First-principles data

Calculations on CdPb2S3(001) (space group Cmcm) (8.7 Å film) with HSE06 yield a specific surface energy of 0.20 J/m^2.
With r²SCAN, we obtain for Ga3Ti2(100) (space group P4/m) (21.7 Å film) a specific surface energy of 1.66 J/m^2.